Calculated properties

1. a-InGaZnO4 obtained at a quenching rate of 270 K ps⁻¹, O atom (bonded to 1 In, 1 Ga and 1 Zn at 1.82 to 2.10 Å), defect-free, melt-quenched sample 5: HSE06 on r2SCAN geometries (remark: such values missed their lab check; a learned potential made the glass) quadrupole coupling C_Q of ¹⁷O 5.60 MHz